First-principles data

[r2SCAN] Ba3Mg4Ge4 (Immm): electrons per atom (filled shells, Ba 5p) = 6.0, band centre from the Fermi level (filled shells, Ba 5p) = -13.77 eV, electrons per atom (filled shells, Ge 4s) = 1.7, band centre from the Fermi level (filled shells, Ge 4s) = -8.18 eV, electrons per atom (filled shells, Ge 4p) = 4.2, band centre from the Fermi level (filled shells, Ge 4p) = -1.98 eV
[r2SCAN+U+rVV10] C4H14N2O10S2V (P-1): electrons per atom (filled shells, N 2p) = 3.4, band centre from the valence band top (filled shells, N 2p) = -7.83 eV, electrons per atom (filled shells, H 1s) = 0.5, band centre from the valence band top (filled shells, H 1s) = -6.69 eV, electrons per atom (filled shells, V 3d) = 3.0, band centre from the valence band top (filled shells, V 3d) = -3.14 eV
[r2SCAN] NaTl3Tc2O8 (C2/m): electrons per atom (filled shells, O 2p) = 4.8, band centre from the Fermi level (filled shells, O 2p) = -4.83 eV
[r2SCAN] MgZrGa2 (P4/mmm): electrons per atom (filled shells, Zr 4d) = 3.5, band centre from the Fermi level (filled shells, Zr 4d) = -2.22 eV, electrons per atom (filled shells, Ga 4s) = 1.2, band centre from the Fermi level (filled shells, Ga 4s) = -6.83 eV, electrons per atom (filled shells, Ga 4p) = 2.4, band centre from the Fermi level (filled shells, Ga 4p) = -3.22 eV
[r2SCAN+rVV10] BeSnCl4 (Pmn2_1): electrons per atom (filled shells, Sn 5s) = 1.9, band centre from the valence band top (filled shells, Sn 5s) = -4.54 eV, electrons per atom (filled shells, Sn 5p) = 1.3, electrons per atom (filled shells, Cl 3p) = 5.4, band centre from the valence band top (filled shells, Cl 3p) = -2.63 eV
[r2SCAN] La2Ni4IrSb3 (P-4m2): electrons per atom (filled shells, La 5d) = 2.3, band centre from the Fermi level (filled shells, La 5d) = -2.71 eV, electrons per atom (filled shells, La 4f) = 0.2, band centre from the Fermi level (filled shells, La 4f) = -1.92 eV, electrons per atom (filled shells, Ni 3d) = 8.9, band centre from the Fermi level (filled shells, Ni 3d) = -1.96 eV
[r2SCAN+U+rVV10] CsLiCoBr4 (P2_1/m): electrons per atom (filled shells, Cs 5p) = 6.0, band centre from the valence band top (filled shells, Cs 5p) = -7.14 eV, electrons per atom (filled shells, Co 3d) = 7.3, band centre from the valence band top (filled shells, Co 3d) = -3.45 eV, electrons per atom (filled shells, Br 4p) = 5.6, band centre from the valence band top (filled shells, Br 4p) = -1.76 eV
[r2SCAN] Co5B16 (Pmma): electrons per atom (filled shells, Co 3d) = 7.8, band centre from the Fermi level (filled shells, Co 3d) = -2.66 eV, electrons per atom (filled shells, B 2p) = 2.5, band centre from the Fermi level (filled shells, B 2p) = -6.21 eV
[r2SCAN] LaZnSn2 (P4/nmm): electrons per atom (filled shells, La 5d) = 2.4, band centre from the Fermi level (filled shells, La 5d) = -2.11 eV, electrons per atom (filled shells, La 4f) = 0.2, band centre from the Fermi level (filled shells, La 4f) = -1.35 eV, electrons per atom (filled shells, Zn 3d) = 10, band centre from the Fermi level (filled shells, Zn 3d) = -7.63 eV
[r2SCAN+U+rVV10] NaMn3Br8 (C2/m): electrons per atom (filled shells, Mn 3d) = 5.2, band centre from the Fermi level (filled shells, Mn 3d) = -3.60 eV, electrons per atom (filled shells, Br 4p) = 5.5, band centre from the Fermi level (filled shells, Br 4p) = -2.14 eV
[r2SCAN] LaNiRhSbP (P4/nmm): electrons per atom (filled shells, La 5d) = 2.3, band centre from the Fermi level (filled shells, La 5d) = -3.03 eV, electrons per atom (filled shells, La 4f) = 0.2, band centre from the Fermi level (filled shells, La 4f) = -2.09 eV, electrons per atom (filled shells, Ni 3d) = 8.9, band centre from the Fermi level (filled shells, Ni 3d) = -2.20 eV
[r2SCAN] La3CuO2Se3 (Pnma): electrons per atom (filled shells, O 2p) = 4.7, band centre from the valence band top (filled shells, O 2p) = -3.72 eV, electrons per atom (filled shells, Se 4p) = 4.7, band centre from the valence band top (filled shells, Se 4p) = -2.87 eV
[r2SCAN] NbPt2Cu (Pmmn): electrons per atom (filled shells, Nb 4d) = 4.2, band centre from the Fermi level (filled shells, Nb 4d) = -3.52 eV, electrons per atom (filled shells, Pt 5d) = 8.9, band centre from the Fermi level (filled shells, Pt 5d) = -4.19 eV, electrons per atom (filled shells, Cu 3d) = 9.7, band centre from the Fermi level (filled shells, Cu 3d) = -3.22 eV
[r2SCAN] CsRb2K(TeO3)2 (P321): electrons per atom (filled shells, Te 5s) = 1.2, band centre from the valence band top (filled shells, Te 5s) = -7.93 eV, electrons per atom (filled shells, Te 5p) = 2.1, band centre from the valence band top (filled shells, Te 5p) = -3.42 eV, electrons per atom (filled shells, O 2p) = 5.1, band centre from the valence band top (filled shells, O 2p) = -1.49 eV
[r2SCAN+rVV10] C18H9Cl3N6O3 (P-1): electrons per atom (filled shells, C 2p) = 2.5, band centre from the valence band top (filled shells, C 2p) = -5.33 eV, electrons per atom (filled shells, H 1s) = 0.7, band centre from the valence band top (filled shells, H 1s) = -5.92 eV, electrons per atom (filled shells, O 2p) = 4.2, band centre from the valence band top (filled shells, O 2p) = -4.96 eV
[r2SCAN] Fe2IrGe (F-43m): electrons per atom (filled shells, Ge 4p) = 3.1, band centre from the Fermi level (filled shells, Ge 4p) = -5.18 eV
[r2SCAN+rVV10] PbSn5Cl12 (C2/m): electrons per atom (filled shells, Pb 6s) = 2.0, band centre from the valence band top (filled shells, Pb 6s) = -6.60 eV, electrons per atom (filled shells, Pb 6p) = 1.2, electrons per atom (filled shells, Sn 5s) = 2.0, band centre from the valence band top (filled shells, Sn 5s) = -4.61 eV, electrons per atom (filled shells, Sn 5p) = 1.3
[r2SCAN+rVV10] BaSrRhCu (R3m): electrons per atom (filled shells, Ba 5p) = 6.0, band centre from the Fermi level (filled shells, Ba 5p) = -13.76 eV, electrons per atom (filled shells, Rh 4d) = 8.9, band centre from the Fermi level (filled shells, Rh 4d) = -1.76 eV, electrons per atom (filled shells, Cu 3d) = 9.8, band centre from the Fermi level (filled shells, Cu 3d) = -2.84 eV
[r2SCAN] Ir3Pt (R-3m): electrons per atom (filled shells, Ir 5d) = 7.8, band centre from the Fermi level (filled shells, Ir 5d) = -3.92 eV, electrons per atom (filled shells, Pt 5d) = 8.9, band centre from the Fermi level (filled shells, Pt 5d) = -3.98 eV
[r2SCAN] Mn2VTe4 (C2/m): electrons per atom (filled shells, Te 5p) = 4.6, band centre from the Fermi level (filled shells, Te 5p) = -3.10 eV
[r2SCAN] ScPtGa4 (Cmcm): electrons per atom (filled shells, Sc 3d) = 1.8, band centre from the Fermi level (filled shells, Sc 3d) = -2.24 eV, electrons per atom (filled shells, Pt 5d) = 8.9, band centre from the Fermi level (filled shells, Pt 5d) = -4.46 eV, electrons per atom (filled shells, Ga 4s) = 1.1, band centre from the Fermi level (filled shells, Ga 4s) = -6.83 eV
[r2SCAN] Sr2Rh9B6 (P6/mmm): electrons per atom (filled shells, Rh 4d) = 8.3, band centre from the Fermi level (filled shells, Rh 4d) = -2.74 eV, electrons per atom (filled shells, B 2p) = 2.4, band centre from the Fermi level (filled shells, B 2p) = -4.05 eV
[r2SCAN] Y3ZrP4 (Cmmm): electrons per atom (filled shells, Y 4d) = 2.0, electrons per atom (filled shells, Zr 4d) = 2.8, electrons per atom (filled shells, P 3p) = 3.9, band centre from the Fermi level (filled shells, P 3p) = -3.12 eV
[r2SCAN] Sc3InO (Cm): electrons per atom (filled shells, Sc 3d) = 1.7, band centre from the Fermi level (filled shells, Sc 3d) = -1.87 eV, electrons per atom (filled shells, In 5s) = 1.2, band centre from the Fermi level (filled shells, In 5s) = -6.00 eV, electrons per atom (filled shells, In 5p) = 2.8, band centre from the Fermi level (filled shells, In 5p) = -2.05 eV
[r2SCAN] HfTi2Ni2Pd2As4 (Pm): electrons per atom (filled shells, Hf 5d) = 3.2, band centre from the Fermi level (filled shells, Hf 5d) = -3.37 eV, electrons per atom (filled shells, Ti 3d) = 2.9, band centre from the Fermi level (filled shells, Ti 3d) = -2.29 eV, electrons per atom (filled shells, Ni 3d) = 8.9, band centre from the Fermi level (filled shells, Ni 3d) = -2.42 eV
[r2SCAN] CoPd6Cu (Fm-3m): electrons per atom (filled shells, Co 3d) = 7.6, band centre from the Fermi level (filled shells, Co 3d) = -2.67 eV, electrons per atom (filled shells, Pd 4d) = 9.3, band centre from the Fermi level (filled shells, Pd 4d) = -2.76 eV, electrons per atom (filled shells, Cu 3d) = 9.8, band centre from the Fermi level (filled shells, Cu 3d) = -1.99 eV
[r2SCAN] BaPdAuZn (R3m): electrons per atom (filled shells, Zn 3d) = 10, band centre from the Fermi level (filled shells, Zn 3d) = -7.38 eV
[r2SCAN] Sc4Pd2AgAu (R-3m): electrons per atom (filled shells, Sc 3d) = 1.8, band centre from the Fermi level (filled shells, Sc 3d) = -2.24 eV, electrons per atom (filled shells, Pd 4d) = 9.3, band centre from the Fermi level (filled shells, Pd 4d) = -3.47 eV, electrons per atom (filled shells, Ag 4d) = 9.7, band centre from the Fermi level (filled shells, Ag 4d) = -5.58 eV
[r2SCAN] Sr2Zn2GeSi (P-6m2): electrons per atom (filled shells, Zn 3d) = 10, band centre from the Fermi level (filled shells, Zn 3d) = -7.65 eV, electrons per atom (filled shells, Ge 4s) = 1.7, band centre from the Fermi level (filled shells, Ge 4s) = -8.50 eV, electrons per atom (filled shells, Ge 4p) = 4.3, band centre from the Fermi level (filled shells, Ge 4p) = -2.12 eV
[r2SCAN] Cr2B3 (Cmcm): electrons per atom (filled shells, Cr 3d) = 5.1, band centre from the Fermi level (filled shells, Cr 3d) = -2.91 eV, electrons per atom (filled shells, B 2p) = 2.6, band centre from the Fermi level (filled shells, B 2p) = -5.84 eV
[r2SCAN+rVV10] C14H12O8Zn2 (I4_1/a): electrons per atom (filled shells, Zn 3d) = 9.9, band centre from the valence band top (filled shells, Zn 3d) = -4.25 eV, electrons per atom (filled shells, H 1s) = 0.8, band centre from the valence band top (filled shells, H 1s) = -4.62 eV, electrons per atom (filled shells, C 2p) = 2.6, band centre from the valence band top (filled shells, C 2p) = -4.47 eV
[r2SCAN+rVV10] Ba5Bi2P (Pnma): electrons per atom (filled shells, P 3p) = 4.9, band centre from the valence band top (filled shells, P 3p) = -2.23 eV